Computed values

crystal & space group & case & theory & remark & result \\
\hline
amorphous oxide with a metal composition of In:Ga:Zn = 1:1:2 & - & Zn atom (neighbours O at 1.99, 2.03, 2.03 and 2.05 Å; H at 2.02 Å; nearest metal Zn at 2.87 Å; 2.02 Å from the defect) at an O vacancy holding one H (charge 0; as H on metal; the missing O was bonded to 1 In, 1 Ga and 2 Zn; nearest metals In at 1.6 Å, Zn at 2.3 Å, Zn at 2.4 Å, Ga at 2.4 Å and Ga at 3.5 Å) & r2SCAN & not checked against measurements; a learned potential made the glass; the isotropic part lacks core polarization; this form is never the stable one in HSE06 & isotropic ⁶⁷Zn hyperfine coupling 15.9 MHz; principal ⁶⁷Zn hyperfine value (smallest in size) 13.8 MHz; principal ⁶⁷Zn hyperfine value (middle in size) 15.3 MHz; principal ⁶⁷Zn hyperfine value (largest in size) 18.5 MHz \\
a-In-Zn-O (cation ratio In:Zn = 2:1) & - & O atom (neighbours Zn at 1.88 Å (which has 3 O), In at 2.04 Å (6 O), In at 2.13 Å (5 O)), pristine structure from quench run 6, 1 eV line broadening, absolute energy scale set by the measured peak of ZnO & r2SCAN with a full core hole & not checked against measurements; a learned potential made the glass & peak cross-section of the O K-edge absorption (1st of 3 peaks) 1.03 Mb; peak cross-section of the O K-edge absorption (2nd of 3 peaks) 0.61 Mb; peak cross-section of the O K-edge absorption (3rd of 3 peaks) 0.65 Mb \\
bilayer of GaSe-type Ga2SSe (S-Ga-Ga-Se from the bottom) on SnS2 sliding from AbC AccA to AbC BaaB stacking & - & registry given bottom first, anions in caps, strained to a shared lattice constant a & LDA & not checked against measurements & lattice constant 3.620 Å; change in the electrostatic potential step (vacuum above minus below) -72.6 mV; switchable 2D polarization (half the magnitude of the change in the vertical dipole per area) 0.322 pC/m; sliding barrier (out of AbC AccA stacking) 17.79 meV per unit cell; sliding barrier per area (out of AbC AccA stacking) 1.568 meV/Å²; sliding barrier (out of AbC BaaB stacking) 14.25 meV per unit cell \\
Ir-for-Zr substitution in amorphous Zr₄₁Si₁₁N₄₈ & - & averaged over sites & RPBE on r2SCAN geometries & not checked against measurements; a learned potential made the glass; some hops don't start from their lowest state; only 1 site gave a value; sites were chosen for an easy hop of the host's atom & binding energy to a neighbouring Zr vacancy (positive if they attract) -1.12 eV; activation energy of the vacancy hop relative to Zr's own (barrier difference less binding) -1.03 eV \\
bare NiSi (010) substrate (Pnma axes, b < a, c) & - & Ti atom (bonded to 4 I, and to 3 Si and 4 Ni of the surface) of intact adsorbed TiI4, surface coverage 0.89 nm⁻² & RPBE ΔSCF on r2SCAN+rVV10 geometries & not checked against measurements; the thin slab distorts; the surface is metastable, as it has a lower form; partly dissociated, with a bond stretched by over 18%; at best metastable, as a reacted form is lower; less sure for a transition metal in a compound & core-level Ti 2p3/2 binding-energy shift (relative to Ti bonded to 4 I in gaseous titanium tetraiodide, after adding the adsorbate-free surface's work function) -3.78 eV \\
Ir(hfac)(CO)₂ on the Ir(100) surface & - & hfac: hexafluoroacetylacetonate & RPBE//rev-vdW-DF2 & the same calculation in rev-vdW-DF2 missed its lab check & adsorption energy (negative if bound) -0.96 eV; formation energy (against Ir(s), CH4(g), H2O(g), HF(g) and H2(g)) 14.62 eV \\
clean rutile SnO₂(110) & - & ordered monolayer of the phosphonic acid C10H6F17O3P (R-PO(OH)2 → RPO3H* + H*, R = 1H,1H,2H,2H-perfluorodecyl, H* on a surface anion) & rev-vdW-DF2 & not checked against measurements; sensitive to the slab's thickness; a small difference, which magnifies errors; at one density or more, protons moved, so the layer isn't quite the equation's product & reaction energy per added molecule (on going from 1.86 to 2.33 per nm², negative if favourable) -4.2 eV \\
α-cristobalite SiO2(101) with 4.9 single silanols per nm² & - & reaction O-GaMe2* + N2O → O-GaMe(OMe)* + N2 (oxidant's insertion; following O-H* + GaMe3 → O-GaMe2* + CH4; the grafted Ga is bonded to one O and one OH of the surface), 1.63 nm² cell & HSE06-D3(BJ)//r2SCAN+rVV10 with a ωB97M-V cluster correction & not checked against measurements & activation barrier (from the adsorbed state) 2.19 eV; transition-state energy (relative to the separated reactants) 1.93 eV; reverse barrier (from the adsorbed products) 5.45 eV; overall barrier (largest rise from any state to a later one, desorption included) 2.19 eV \\
amorphous In-Ga-Zn oxide (In:Ga:Zn = 2:3:1) & - & In atom (bonded to 5 O and 1 H; to 5 O without the defect; 1.95 Å from the defect) at interstitial H (charge -1; as H on metal; nearest metals Ga at 1.9 Å, In at 1.9 Å, Ga at 3.0 Å, Ga at 3.2 Å and Ga at 3.3 Å) & LAK on r2SCAN geometries & such values missed their lab check, which had only other elements; a learned potential made the glass; usually not the lowest form at this charge & quadrupole coupling C_Q of ¹¹⁵In 211 MHz \\
zinc-blende aluminium arsenide & F-43m & Ti incorporated on the Al sublattice (Ti(Al)), net magnetization 0 μB (q = +1), 1 μB (q = 0) & DD-r2SCAN & such barriers missed their lab check, and real ones can be far lower & classical capture barrier from the configuration-coordinate curves (hole capture at charge 0) 0.62 eV; Marcus capture barrier (hole capture at charge 0) 0.56 eV \\
F-modified m-ZrO₂(001) with 7.5 nm⁻² bridge-bonded F, after 2:1 F-for-O substitution of 2.8 O nm⁻² & - & reaction O(surface) + 2 HF(g) → 2 F(surface) + H2O(g), 1.07 nm² slab cell & RPBE//r2SCAN+rVV10 & not checked against measurements; a rebuilt layer, which a real surface needn't reach & mean reaction energy (from zero up to this coverage) -1.20 eV; mean reaction energy (from 1.9 per nm² up to this coverage) -1.11 eV \\
a-Ga-Zn-O (cation ratio Ga:Zn = 1:5) & - & Zn atom (bonded to 4 O; 3.19 Å from the defect) at interstitial H (charge +1; as a hydroxyl; nearest metals Zn at 2.4 Å, Zn at 2.5 Å, Zn at 2.5 Å, Zn at 2.6 Å and Zn at 2.8 Å) & r2SCAN & such values missed their lab check; a learned potential made the glass; includes a lasting rearrangement of the glass & quadrupole coupling C_Q of ⁶⁷Zn 22.3 MHz; field-gradient asymmetry η 0.51 \\
aqueous cleavage of the Si-O bond of Si(OH)2-O in the ring Si(OH)2O(SiH2O)4 (a cluster model of SiO2) by HF with HCl & - & extra explicit H2O: 3, etchant: 1 mol/L, preassociated, mechanism: associative & ωB97M-V/SMD//B3LYP-D4 & this method missed its lab check & Gibbs energy of the reactant complex relative to the separated reactants (25 °C) 14.9 kJ/mol; Gibbs energy of the first transition state relative to the separated reactants (Si-F forms and H transfer, 25 °C) 55.8 kJ/mol; Gibbs energy of the first intermediate relative to the separated reactants (adduct, 25 °C) 42.6 kJ/mol; Gibbs energy of the second intermediate relative to the separated reactants (adduct, 25 °C) 33.0 kJ/mol; Gibbs energy of the third transition state relative to the separated reactants (Si-O breaks, 25 °C) 36.1 kJ/mol; Gibbs energy of the product complex relative to the separated reactants (25 °C) 0.8 kJ/mol \\
zircon-type hafnium(IV) silicate & - & B incorporated on the Si sublattice neighboring the O vacancy (B(Si)–V(O)), charge +1, Cs symmetry, local vibrational mode: the highest of 3 & PBEsol at r2SCAN's lattice & its lab check passed, but had no case like this & harmonic wavenumber 1227 cm-1 \\
hydroxylated β-Ga₂O₃(010) with a terminal-OH coverage of 5.8 per nm² and a bridging-OH coverage of 5.8 per nm² & - & reaction O-InMe(dmp)* + H2O → O-In(OH)(dmp)* + CH4 (co-reactant's ligand exchange; following O-H* + InMe2(dmp) → O-InMe(dmp)* + CH4; the grafted In is bonded to two OH of the surface; dmp = 3-dimethylaminopropyl), in-plane supercell area 1.37 nm² & rev-vdW-DF2//r2SCAN+rVV10 & not checked against measurements & adsorption energy before reaction (negative if bound) -0.70 eV; reaction energy (from the separated reactants to the separated products) -0.72 eV; reaction energy (from the separated reactants to the separated products, at the best site found) -1.63 eV; reaction energy (from the separated reactants to the adsorbed products, before desorption) -0.91 eV; desorption energy of the gaseous product 0.19 eV \\
substrate-free ZrO₂ film with a thickness of 6 cation layers, cut parallel to the (111) plane of the polar Pca21 crystal & - & polar axis c, with 1 × (OH⁻ added on the positive face and H⁺ added on the negative face), doped with 1 Ge for Zr per 46 Å² cell, dopants in the outermost cation layer at the polarization's positive face & LDA on r2SCAN+rVV10 geometries & not checked against measurements; sensitive to the arrangement of H & change on doping in the vacuum-level step (polarization's positive face minus polarization's negative face) -0.26 eV \\
2H-tungsten(IV) sulfide & P6₃/mmc & Au incorporated on the W sublattice (Au(W)) & DD-RSH-CAM & spin-orbit coupling matters here, and is left out; less sure for a partly filled d or f shell; a charge may not be stable & transition level above valence band (+1/0) 0.24 eV; transition level below conduction band (+1/0) 1.38 eV \\
surface formed when 13.5 Br atoms per nm² are added to clean Si(100) with p(2×2) dimer buckling & - & recoil ejection of SiBr3 from the surface, 2.562 eV center-of-mass recoil of SiBr₃ along the outward normal, with its Si atom 2.04 Å below the highest atom and 1 Si-Si bond to the substrate, cell area 1.18 nm², T = 0 K, one trajectory & r2SCAN molecular dynamics & - & gain in potential energy (at 739.12 fs) 2.00 eV \\
amorphous oxide with a metal composition of In:Ga:Zn = 4:1:1 & - & O atom (bonded to 5 In at 2.19 to 2.46 Å), non-defective cell, melt-quench realization 6 & r2SCAN with semicore states & such values missed their lab check; a learned potential made the glass & quadrupole coupling C_Q of ¹⁷O 1.23 MHz \\
the reaction Rh(C2H4)2(Cp)* → Rh(C2H4)(Cp)* + C2H4* on Rh(111) precovered with 7.6 CO per nm² & - & 1.57 nm² cell & harmonic transition-state theory on optB88-vdW//rev-vdW-DF2 & the same calculation in rev-vdW-DF2 missed its lab check on clean surfaces' barriers; any barrier to entering the layer is left out; may be too fast, as any rise to the separated fragments isn't counted & log10 of the reaction probability per collision from the gas (300 °C, if the layer doesn't block it) -5.5 \\
F in-diffusion at hexagonal MoSi₂(10-11) with Si termination & - & weakest-bound atom of a 9.8 atoms/nm² F adlayer (7 per supercell), from its preferred adsorption site to its preferred subsurface site in the top 2.15 Å, others still adsorbed & BEEF-vdW on rescaled rev-vdW-DF2 geometries & not checked against measurements; metastable, as a structure with a displaced host atom lies lower; a whole plane shifted sideways, so it may depend on the slab's size; the saddle leads to a state with another adatom moved; not the effective barrier, as the route passes a lower minimum that would trap the atom & energy of the saddle point relative to the starting site (without zero-point energy) 4.09 eV \\
Ni(tmeda)Cl₂ + NH₂ → Ni(CH₃N(CH₃)CH₂CHN(CH₃)CH₃)Cl₂ + NH₃ (gas-phase abstraction) & - & tmeda: tetramethylethylenediamine & ωB97X-D3(BJ) & spin-contaminated & activation entropy at 298 K and 1 bar (from separated reactants, doublet path) -154.4 J/(mol K); zero-point contribution to the activation enthalpy (from separated reactants, doublet path) 2.5 kJ/mol \\
rock-salt magnesium monoxide & - & Li incorporated on the Mg sublattice neighboring N incorporated on the O sublattice (Li(Mg)–N(O)), charge +1, spin 1/2, about C1 symmetry, nucleus: Li with 1 N at 1.90 Å and 5 O at 1.92 to 2.30 Å, part of the defect, 1.9 Å from the atom with the most spin & PBEsol on HSE06 geometries & this charge is never the stable one & isotropic ⁷Li hyperfine coupling a -1.97 MHz; axial ⁷Li hyperfine coupling b (A∥ = a + 2b) 2.34 MHz; quadrupole coupling eQVzz/h of ⁷Li 0.19 MHz; net spin on the atom (in its Voronoi cell) -0.002 electrons \\
reaction Ti(CH3)2Cp2(g) + SiH3CH3(g) → TiSi(s) + 16/7 CpH(g) + H2(g) + 11/7 CH4(g) & - & - & optB88-vdW//rev-vdW-DF2 & this method missed its lab check, putting depositions too far uphill & electronic reaction energy 0.55 eV; reaction free energy with each gas at 1 bar (200 °C) -1.29 eV; reaction free energy with each gas at 1 bar (300 °C) -1.65 eV; reaction free energy with each gas at 1 bar (400 °C) -2.00 eV \\